Computed values

wurtzite Al0.67Sc0.33N with 6.25% Ca on the cation sublattice compensated by V_N on 2.08% of N sites (cell and ions relaxed to zero stress, one Al29Sc16Ca3N47 SQS cell, single ferroelectric domain) was studied in r2SCAN+rVV10, where its frozen-ion piezoelectric stress coefficient e33 equals -0.41 C/m2, its internal-strain term of e33 equals 2.88 C/m2 and its elastic constant C33 without internal-strain relaxation equals 348 GPa. a Si vacancy near the interface of HfO2 on Si(001) (8.5 Å into the Si from interface 1, the upper (001) face of Si against HfO2, at a site bonded to 4 Si) was studied in HISS (remark: one site in one model; the defect moves or rebonds away from this site; not converged with the cell's size; the same calculation in HSE06 missed its lab check), where its (0/-1) charge transition level above the Si VBM equals 0.82 eV. Within B2GP-PLYP-D3(BJ)//ωB97X-D3(BJ), the gas-phase dissociative ionization e⁻ + ZnCl2(SMe2) → ZnCl(SMe2) + Cl⁺ + 2 e⁻ (remark: not checked against measurements) is found to have a thermodynamic threshold energy at 0 K of 17.43 eV. The etch step (*O)SiF3 + HCl(g) → *OH + SiClF3(g) (HCl breaking the last Si-O back bond; once the site has reacted with 1 HF) on α-quartz SiO2(0001) with 9.7 OH per nm², all in geminal Si(OH)2 pairs (1.44 nm^2 surface supercell) was studied in r2SCAN+rVV10 (remark: this method missed its lab check on barriers), where its intrinsic barrier from the adsorbed state equals 1.59 eV, its transition-state energy vs. reactants at infinite separation equals 1.29 eV, its transition-state energy relative to the adsorbed products equals 1.42 eV and its overall energy barrier, desorption included (largest energy rise from any state to any later state) equals 1.59 eV. Within RPBE//rev-vdW-DF2, the reaction cyclo[C(CH2CH3)CH2CHCHCHCH]* → PhEt* + H* on Ru(10-15) (PhEt: ethylbenzene) is found to have a reaction barrier measured from the adsorbed reactant of 0.44 eV. Within dielectric-dependent range-separated hybrid r2SCAN, Ti adsorbed on free-standing monolayer 1T-SnSe2 (remark: a shallow level, mostly set by the cell's size; depends on the cell's size; the same atoms are lower as another defect; such values missed their lab check) is found to have an E(+/0) - E_VBM of 1.50 eV, an E_CBM - E(+/0) of 0.86 eV and a vacuum-referenced (+1/0) charge transition level of -5.54 eV. The reaction C2H3O2* + H2 → AcOH + H* at a full inhibitor layer of acetic acid (bound by AcOH + OH* → C2H3O2* + H2O; 5.4 per nm²) on amorphous Al2O3 with 7.2 OH per nm² (1.11 nm² cell) was studied in r2SCAN+rVV10 (remark: this method missed its lab check on layers' densities and losses; one patch of a glass that a learned potential made; the reference surface relaxed to a lower form; the slab has a lower form), where its transition-state energy relative to the adsorbed state equals 1.35 eV, its E_TS − E(separated reactants) equals 1.25 eV, its E(adsorbed products) − E(separated reactants) equals 1.20 eV, its reaction energy between isolated reactants and isolated products equals 1.91 eV and its E_des of the gaseous product equals 0.71 eV. Ge-doped GaAs (F-43m, 6.9×10²⁰ cm⁻³, 3.12% of Ga sites substituted) (neutral dopants in a periodic supercell, undoped r2SCAN lattice parameters, without SOC) was studied in LAK on r2SCAN geometries (remark: not checked against measurements; the sampled k-points may miss some valleys), where its Fermi level referenced to the CBM in the charged, jellium-compensated undoped cell with as many conduction electrons equals 0.592 eV. Within transition-state theory on HSE06-D3(BJ)//r2SCAN+rVV10, the reaction N-H* + MoO2(acac)2 → N-MoO2(acac)* + Hacac (MoO2(acac)2 = bis(acetylacetonato)dioxomolybdenum) on AlN(0001), with NH2 on three in four of the top Al atoms and NH3 on the rest (1.00 nm² cell, gas at 10 Pa) (remark: r2SCAN+rVV10 missed its lab check on sticking probabilities; a higher saddle may lie on the way; an unconfirmed saddle; an upper limit; crowded by its periodic images; from a constrained structure, not a true saddle; the polar slab has an unscreened field) is found to have an Arrhenius activation energy at 250 °C, relative to the adsorbed state of 1.62 eV and a base-10 logarithm of the unimolecular rate constant from the adsorbed state in s⁻¹ at 250 °C of -3.9. the aqueous-phase reaction of Al(OH)2(NHAl(OH)2(H2O))(H2O) with HBr to give Al(OH)2(NH2)(H2O) and AlBr(OH)2(H2O) (undissociated species, c = 1 mol/L, pure H2O as implicit solvent only) was studied in ωB97M-V/SMD//B3LYP-D4 (remark: checked against only a few measurements), where its G(products) − G(reactants) at 25 °C equals -72.3 kJ/mol and its electronic reaction energy equals -67.0 kJ/mol. Within ωB97M-V//ωB97X-D3(BJ), the gas-phase dissociation ZnH(hmds)⁻ → ZnH⁻ + hmds (hmds: bis(trimethylsilyl)amido) (remark: not checked against measurements; the ion is at best metastable) is found to have a D(0 K) of 3.17 eV. SiI3CH3/C54-TiSi2(111) (Si-terminated) was studied in detailed balance with unit sticking on r2SCAN+rVV10//rev-vdW-DF2 (remark: the same calculation in rev-vdW-DF2 missed its lab check on binding energies), where its log10 of the desorption rate constant in s⁻¹ at 200 °C equals 10.9, its log10 of the desorption rate constant in s⁻¹ at 300 °C equals 11.9 and its log10 of the desorption rate constant in s⁻¹ at 400 °C equals 12.6. A phosphorus dopant on a sulfur site in zinc-blende CdS (under the most favourable growth conditions for the dopant, Δμ_P = -0.27 eV and Δμ_S = -1.54 eV relative to the elemental phases) was studied in r2SCAN with HSE06 band edges (remark: not checked against measurements), where its formation energy at the VBM for charge state +2 equals 0.59 eV, its formation energy at the VBM for charge state +1 equals 0.94 eV, its formation energy at the VBM for charge state -1 equals 2.27 eV and its formation energy (E_F = E_g/2) equals 1.22 eV. The reaction SiHCl3(g) → SiHCl2* + Cl* (dissociative adsorption; the two halves go to the two atoms of one dimer) at whichever two nearby dimer atoms give the lowest path (bare Ge and bare Ge) on clean germanium (001) 2×1 surface under an equibiaxial in-plane strain of −3.0% (periodic surface cell, 2.41 nm²) was studied in rev-vdW-DF2//r2SCAN+rVV10 (remark: r2SCAN+rVV10 missed its lab check on barriers), where its forward reaction barrier from the adsorbed state equals 0.44 eV, its saddle-point energy relative to the separated reactants equals 0.09 eV, its barrier for the reverse reaction equals 1.42 eV and its effective energy barrier (largest climb from any state to any later state on the path) equals 0.44 eV. Within r2SCAN on r2SCAN+rVV10 geometries, a free-standing (001) film of 6 cation layers cut from polar orthorhombic (Pca21) Hf0.5Zr0.5O2 (polar axis c, Hf and Zr in alternate planes, with 2 × (O replaced by NH) on each face per 26 Å² cell, faces named by its polarization as cut) (remark: not checked against measurements; the film left that phase as it relaxed, and what it became depends on the search) is found to have an excess energy normalised to surface area, averaged over both sides, taking the crystal and free NH3 and H2O at 0 K as zero of 2.800 J/m^2 and an E_form referenced to monoclinic P21/c bulk and free molecular NH3 and H2O at 0 K of 825.5 meV per cation. B in place of one Mo atom 0.7 Å below the Mo(111) surface was studied in rev-vdW-DF2, where its height of B relative to the top atomic plane of the clean surface equals -1.06 Å, its B displacement from the ideal lattice site equals 0.33 Å, its r(B–nearest Mo) equals 2.35 Å, its q_Bader(B) equals -0.82 e and its greatest distance moved by a host atom equals 0.22 Å. O interstitial in a TiN(001)/amorphous Ta2O5/TiN(001) stack (interface 2, 1.9 Å from the electrode's surface plane, 8.6×10¹³ /cm²) was studied in HSE06 (remark: one site in one model), where its number of electrons donated to the metal gate by the defect, Bader partitioning equals -0.76 and its Bader charge of the O atom equals -1.25 e. F on O's site in amorphous In-Ga-Zn oxide (In:Ga:Zn = 1:2:1) (at an O site originally bonded to Ga at 1.85 Å, Zn at 1.94 Å, In at 2.27 Å, Fermi level at the conduction band minimum, against ½F2 and ½O2) was studied in HISS (remark: a learned potential made the glass; not checked against measurements; one site in one model), where its defect formation energy, q = +1 equals -0.63 eV and its defect formation energy, q = -1 equals 0.21 eV. In on Hf's site in monoclinic HfO2 (space group P21/c) (charge 0, spin 1/2, about C1 symmetry) was studied in PBEsol on HSE06 geometries (remark: a lower, rearranged state exists), where its net unpaired spin on all hafnium atoms combined equals -0.03 electrons, its net unpaired spin on all indium atoms combined equals 0.00 electrons and its net unpaired spin on all oxygen atoms combined equals 1.02 electrons. Within r2SCAN, an aluminum–hydrogen defect pair (Al_Si–H_i) in hafnon (HfSiO4) (charge 0, C1 symmetry, local vibrational mode: the highest of 4, mainly a stretch of O-H) is found to have a proportion of the vibrational mode's kinetic energy localised on the hydrogen of the defect of 0.94, a squared amplitude of the normalised mass-weighted eigenvector on one O atom at a distance of 0.98 Å from the defect H of 0.06 and a polar angle θ of the displacement relative to c (defect H) of 86 deg. Within PBEsol on rescaled r2SCAN geometries, a freestanding 1.84-nm-thick (110)-oriented thin film of tetragonal CuAl2 (space group I4/mcm, No. 140) (17 atomic planes, both surfaces truncated at the Al plane 1.35 Å above the next Al plane, ordered array of 4.9 H adatoms per nm² on the upper surface) (remark: this method missed its lab check on elements' work functions) is found to have an average work function of the top and bottom surfaces of 4.34 eV. Within B2GP-PLYP-D3(BJ)//ωB97X-D3(BJ), SO⁻ formation by electron attachment to gas-phase SOF with loss of a neutral fluorine atom (remark: not checked against measurements) is found to have a thermodynamic threshold energy at 0 K of 2.52 eV. The reaction HBr(g) → HBr(surface, split or whole) on HBr/wz-ZnO(10-10) adsorption system (8.9 molecules nm⁻², initially bare surface) (1.34 nm^2 surface supercell) was studied in RPBE//r2SCAN+rVV10 (remark: not checked against measurements; a rebuilt layer, which a real surface needn't reach), where its ΔE_r averaged over coverage from 0 to this value equals -1.42 eV and its mean reaction energy between 6.0 nm⁻² and this coverage equals -1.20 eV. Tricarbonyl(trimethylenemethane)ruthenium adsorbed on a full inhibitor layer of butanethiol (bound by BuSH + OH* → C4H9S* + H2O; 5.2 per nm²) on amorphous InGaZnO4 with 6.9 OH per nm² (1.16 nm² cell) was studied in rev-vdW-DF2//r2SCAN+rVV10 (remark: not checked against measurements; one patch of a glass that a learned potential made; the slab has a lower form), where its molecular E_ads, negative for exothermic adsorption equals -0.48 eV.